Computed values

At the DFT (r2SCAN) level, Si on Al's site next to Si on Al's site in wurtzite AlN [P63mc] (remark: at or just beyond a band edge in HSE06) shows a (0/2-) level relative to the valence band maximum of 5.13 eV.

At the r2SCAN+U+rVV10 level, the (111) surface plane of cesium hexachlorotitanate(III) [No. 15] (terminated by Cs over Cs and Cl) shows an on-site magnetic moment μ of the outermost Ti atoms of 0.83 Bohr magnetons.

At the DFT (r2SCAN) level, the (0001) surface of ErPtSn [P-62m] (ending in Pt2Sn3 over Er3Pt) shows a workfunction of 4.76 eV.

According to DFT (r2SCAN), the (101) surface plane of stannite-type copper zinc tin sulfide (terminated by a half-occupied layer of Zn over S) has a calculated electronic band gap of the surface of 0.33 eV.

At the r2SCAN+rVV10 level, the (010) surface plane of potassium trisulfide [No. 36] (terminated by S over 2 S) shows a filled surface-state position with respect to the VB maximum of 0.52 eV and an azimuthally averaged tensile surface stress of 0.1 N/m.

According to r2SCAN with HSE06 band edges, Ta on the Hf site in monoclinic hafnia has a zero-phonon line (ZPL) for hole capture at q = 0 of 4.46 eV, a relaxation energy E_rel (hole capture, initial charge 0) of 0.83 eV, a mean phonon energy Eph for capture of a hole by the 0 charge state of 79 meV, a lower bound on the Huang–Rhys factor S for hole capture in charge state 0 of 10.6, a classical energy barrier for hole capture by multiphonon emission at charge 0 of 3.96 eV and a PL peak position for radiative hole capture by the 0 charge state of 3.63 eV.

According to DFT (r2SCAN), the (11-21) surface plane of UNiGa [No. 189] (terminated by 2 Ni over 2 U) has a workfunction of 3.25 eV.

At the r2SCAN with HSE06 band edges level, N on the O site in YSc3O6 [No. 206] (in the growth that favours it most) (remark: further charges may be stable) shows an E_form (EF at midgap) of 1.74 eV.